{"formula": "tetragonal ordered FeS0.25Te0.75", "sg": "I4mm, no. 107", "xc": "PBE+D3(BJ)", "density of states within about 0.2 eV of the Fermi level [states/eV per atom]": 0.703, "spin polarisation near the Fermi level [%]": 13.81, "largest spin moment on one atom [μB]": 1.837}
{"formula": "orthorhombic NbWC2", "sg": "Pmm2, no. 25", "xc": "GGA-PBE", "density of states within about 0.2 eV of the Fermi level [states/eV per atom]": 0.624, "mean Fermi velocity [10⁵ m/s]": 3.612}
{"formula": "orthorhombic MnNi2Ge2", "sg": "Cmcm, no. 63", "case": "-3% biaxial strain parallel to (100), zero out-of-plane strain", "xc": "LDA", "remark": "doubtful", "density of states within about 0.2 eV of the Fermi level [states/eV per atom]": 1.388, "energy relative to the unstrained cell [meV/atom]": 26.59, "mean in-plane stress, positive in tension [GPa]": -11.86}
{"formula": "rhombohedral Hf2NbCr2N5", "sg": "R3m, no. 160", "xc": "GGA-PBE", "density of states within about 0.2 eV of the Fermi level [states/eV per atom]": 0.316, "spin polarisation near the Fermi level [%]": -4.51, "largest spin moment on one atom [μB]": 2.189}
{"formula": "tetragonal CaIn2Sn", "sg": "P4/mmm, no. 123", "xc": "GGA-PBEsol", "density of states within about 0.2 eV of the Fermi level [states/eV per atom]": 0.474}
{"formula": "TaW2S5Se", "case": "2D slab", "xc": "r²SCAN", "density of states within about 0.2 eV of the Fermi level [states/eV per atom]": 0.296}
{"formula": "monoclinic Si4C3Ge", "sg": "Pm, no. 6", "xc": "LDA", "density of states within about 0.2 eV of the Fermi level [states/eV per atom]": 0.122}
{"formula": "rhombohedral HgAlO2", "sg": "R-3m, no. 166", "xc": "r²SCAN", "density of states within about 0.2 eV of the Fermi level [states/eV per atom]": 0.360, "mean Fermi velocity [10⁵ m/s]": 3.714}
{"formula": "Fe3Co2Ni", "sg": "P4/mmm", "xc": "r²SCAN", "density of states within about 0.2 eV of the Fermi level [states/eV per atom]": 0.796, "spin polarisation near the Fermi level [%]": -65.85, "largest spin moment on one atom [μB]": 3.028}
{"formula": "hcp Cu", "xc": "r²SCAN", "density of states within about 0.2 eV of the Fermi level [states/eV per atom]": 0.309, "mean Fermi velocity [10⁵ m/s]": 10.40}
{"formula": "AlB2-type CaSi2", "xc": "GGA-PBEsol", "density of states within about 0.2 eV of the Fermi level [states/eV per atom]": 0.505, "mean Fermi velocity [10⁵ m/s]": 6.697, "energy relative to the R-3m structure [meV/atom]": 55.96}
{"formula": "rhombohedral TiHfCN", "sg": "R3m, no. 160", "case": "+0.75% [1-100]/[0001] shear strain", "xc": "GGA-PBEsol", "density of states within about 0.2 eV of the Fermi level [states/eV per atom]": 0.295, "mean Fermi velocity [10⁵ m/s]": 6.714, "energy relative to the unstrained cell [meV/atom]": 0.397, "shear stress [GPa]": 1.567}
{"formula": "rhombohedral AuIn2Sn2Sb", "sg": "R3m, no. 160", "case": "+2.4% biaxial strain parallel to (0001), zero out-of-plane strain", "xc": "TPSS", "density of states within about 0.2 eV of the Fermi level [states/eV per atom]": 0.434}
{"formula": "tetragonal ordered InP0.5Sb0.5", "sg": "P4/mmm, no. 123", "case": "using the In2AsSb cell parameters", "xc": "r²SCAN", "density of states within about 0.2 eV of the Fermi level [states/eV per atom]": 0.581, "mean Fermi velocity [10⁵ m/s]": 7.158}
{"formula": "orthorhombic TiTaSi2", "sg": "Pmmm, no. 47", "xc": "PW91", "density of states within about 0.2 eV of the Fermi level [states/eV per atom]": 0.539, "mean Fermi velocity [10⁵ m/s]": 5.285}
{"formula": "hexagonal CrTe", "measured": "ordered moment = 2.45 μB (NiAs type, for Cr)", "xc": "LDA", "remark": "not the ground state", "density of states within about 0.2 eV of the Fermi level [states/eV per atom]": 1.332, "largest spin moment on one atom [μB]": 3.188}
{"formula": "orthorhombic ordered NiGe0.5Si0.5", "sg": "Pmn2_1, no. 31", "xc": "MS2", "density of states within about 0.2 eV of the Fermi level [states/eV per atom]": 0.275}
{"formula": "hcp Mg", "sg": "P6_3/mmc, no. 194", "case": "ε_[11-20] = +0.75%, uniaxial", "xc": "GGA-PBEsol", "density of states within about 0.2 eV of the Fermi level [states/eV per atom]": 0.425, "energy relative to the unstrained cell [meV/atom]": -0.213, "uniaxial stress, positive in tension [GPa]": -0.173}
{"formula": "TiNbCN", "sg": "R3m", "xc": "LDA (VWN)", "density of states within about 0.2 eV of the Fermi level [states/eV per atom]": 0.355}
{"formula": "cubic Sr2LaIn", "sg": "Fm-3m, no. 225", "xc": "revPBE", "density of states within about 0.2 eV of the Fermi level [states/eV per atom]": 1.566, "mean Fermi velocity [10⁵ m/s]": 2.346}
{"formula": "CuZnO2", "sg": "P-4m2", "xc": "r²SCAN", "density of states within about 0.2 eV of the Fermi level [states/eV per atom]": 0.381, "mean Fermi velocity [10⁵ m/s]": 2.326, "spin polarisation near the Fermi level [%]": -92.70, "largest spin moment on one atom [μB]": 0.619}
{"formula": "trigonal PtFe5", "sg": "P-3m1, no. 164", "case": "using the PtCu5 cell parameters", "xc": "r²SCAN", "density of states within about 0.2 eV of the Fermi level [states/eV per atom]": 0.771, "spin polarisation near the Fermi level [%]": -65.05, "largest spin moment on one atom [μB]": 2.957}
{"formula": "cubic Ni4N", "sg": "P-43m, no. 215", "case": "+1% isotropic strain within the (001) plane", "xc": "LAK", "density of states within about 0.2 eV of the Fermi level [states/eV per atom]": 0.831}
{"formula": "tetragonal TaWC2", "sg": "P4/mmm, no. 123", "case": "using the TaNbC2 cell parameters", "xc": "GGA-PBE", "density of states within about 0.2 eV of the Fermi level [states/eV per atom]": 0.429, "mean Fermi velocity [10⁵ m/s]": 7.866, "shear modulus (Hill average) [GPa]": 185.0, "Young's modulus (Hill average) [GPa]": 459.4, "elastic constant C11 [GPa]": 525.9, "elastic constant C12 [GPa]": 253.1}